DFT results

| formula | space group | case | functional | remark | result |
|---|---|---|---|---|---|
| amorphous mixed oxide of indium, gallium and zinc in the atomic proportions 1:1:2 | - | O atom (bonded to 1 In, 1 Ga and 2 Zn; to 1 Ga and 2 Zn without the defect; 3.72 Å from the defect) at interstitial H (charge +1; as a hydroxyl; nearest metals Zn at 2.3 Å, Zn at 2.6 Å, Zn at 2.6 Å, In at 2.7 Å and In at 2.8 Å) | HSE06 on r²SCAN geometries | such values missed their lab check; a learned potential made the glass | ¹⁷O quadrupolar coupling constant C_Q -2.86 MHz |
| Ru | P63/mmc | B trapped at a vacancy, vacancies in equilibrium, under 1 bar each of B2H6 and H2, if no compound forms | PBEsol on rescaled r²SCAN geometries | not checked against measurements; beyond the dilute limit, so only a formal value | log₁₀ solubility of B (B/host atomic ratio) at 800 °C -1.7 |
| HfZrO4 | P2_1 | W_Hf, an ordered alloy | HSE06 hybrid DFT | - | distance between W and its nearest neighbor O in the -1 charge state 2.07 Å; W off-site displacement, q = -1 0.31 Å; distance between W and its nearest neighbor O in the -2 charge state 2.07 Å; W off-site displacement, q = -2 0.53 Å; distance between W and its nearest neighbor O in the -3 charge state 2.03 Å; W off-site displacement, q = -3 0.68 Å |
| BPSG dielectric containing three boron and two phosphorus atoms per 14 silicon atoms (represented by Si28B6P4O75) | - | reaction P=O + H2O → P(OH)-OH of one molecule with one P=O bond, at one 1.45 Å bond picked as typical, with the attacked P bonded to O at 1.45, O at 1.56, O at 1.57 and O at 1.61 Å, and the double bond's O to 1 P | transition-state theory on r²SCAN+rVV10 | not checked against measurements; the glass is a bond-switching model; no tunnelling or back reaction | log10(A/s⁻¹) at 25 °C (ZPE term included in A) 14.4; common logarithm of the rate constant in s⁻¹ at T = 400 °C, given a molecule neighboring the bond 2.0; decadic logarithm of the rate in s⁻¹, normalised per bond, with the dissolved molecules in equilibrium with 1 bar of gas at 400 °C -1.1; log10(A/s⁻¹) at 400 °C (ZPE term included in A) 13.3; common logarithm of the rate constant in s⁻¹ at T = 900 °C, given a molecule neighboring the bond 6.5; decadic logarithm of the rate in s⁻¹, normalised per bond, with the dissolved molecules in equilibrium with 1 bar of gas at 900 °C 1.6 |